DFT results

| Formula | Symmetry | Method | Result |
|---|---|---|---|
| thallium fluoride (TlF) | P4/nmm | r2SCAN+rVV10+SOC | computed band gap 2.91 eV |
| LaPrPt$_{10}$ | Immm | PBEsol | crystallographic density D$_x$ 17.05 g/cm³; average nearest-neighbor distance 2.741 Å; unit-cell parameter a 5.356 Å; unit cell dimension b 8.753 Å; c 9.268 Å; Pr–neighbour distance averaged over the 18 closest atoms 3.331 Å |